Substitutional Al on the Ge site in alpha-quartz germanium(IV) oxide (P3_121, #152) (charge 0, spin 1/2, about C1 symmetry, nucleus: Ge with 4 O at 1.72 to 1.82 Å, 1.82 Å from the atom with the most spin) was studied in r2SCAN on HSE06 geometries (remark: HSE06, which gave the structure, may spread the hole too far; the isotropic part lacks core polarization), where its isotropic ⁷³Ge hyperfine constant equals 13.7 MHz and its anisotropic ⁷³Ge hyperfine coupling constant b (A∥ = a + 2b) equals 0.36 MHz. Au at a substitutional site in diamond-cubic germanium (at the measured lattice, charge -2, spin 1/2, about Cs symmetry, nucleus: Ge with 4 Ge at 2.45 to 2.46 Å, 6.03 Å from the atom with the most spin, mean of 2 alike) was studied in PBEsol on HSE06 geometries (remark: not a gapped ground state in this method; sensitive to the k-mesh; the isotropic part lacks core polarization), where its isotropic ⁷³Ge hyperfine constant equals -9.97 MHz and its anisotropic ⁷³Ge hyperfine coupling constant b (A∥ = a + 2b) equals -1.38 MHz. Within PBEsol on HSE06 geometries, a Co interstitial defect in zinc-blende Si0.5Ge0.5 (an ordered alloy, charge 0, spin 3/2, about Td symmetry, nucleus: Ge with 4 Si at 2.40 Å, 4.81 Å from the atom with the most spin, mean of 4 alike) (remark: not a gapped ground state in this method; the isotropic part lacks core polarization) is found to have an isotropic ⁷³Ge hyperfine constant of -3.49 MHz and an anisotropic ⁷³Ge hyperfine coupling constant b (A∥ = a + 2b) of -0.04 MHz. Within DD-PBE0 on HSE06 geometries, substitutional Ge on the Al site next to substitutional Li on the Al site in 2H-aluminium nitride (charge +1, spin 1, about C1 symmetry, nucleus: Ge with 4 N at 1.82 to 1.89 Å, part of the defect, 5.01 Å from the atom with the most spin) (remark: the ground state is unsure; the isotropic part lacks core polarization) is found to have an isotropic ⁷³Ge hyperfine constant of 0.35 MHz and an anisotropic ⁷³Ge hyperfine coupling constant b (A∥ = a + 2b) of -0.04 MHz.